* TlAsP₂S₆ (#4): DFT-PBEsol theoretical energy gap 1.68 eV
* RuCoSi (P4/nmm): DFT (LDA) (remark: doubtful) formation energy from the elements -0.41 eV/atom
* Ta3Ni5 (Cmmm): PET-OMat-S (machine-learned potential) (remark: without LO-TO splitting) maximum zone-center phonon frequency (no LO-TO splitting) 229 1/cm
* ZrRh (#65): PET-MAD-S 1.6 (machine-learned potential) formation energy from the elements -0.82 eV/atom
* ZnSiPSb (Cc): TASK directional harmonic mean hole mass ⟨1/mh*⟩⁻¹ 0.214 m_0
* GaSF (#156): HSE06+D3 average volume per atom 19.5 Å³ per atom
* Hf₃Pd₂Ni₂P₄ (#6): SCAN+rVV10 theoretical energy gap 0.00 eV
* Ba₆InBiSb (#174): SevenNet-0 (machine-learned potential) GH 7.11 GPa, VRH Young's modulus 19.05 GPa, C11 30.51 GPa, C12 18.13 GPa, C13 15.52 GPa, C33 22.30 GPa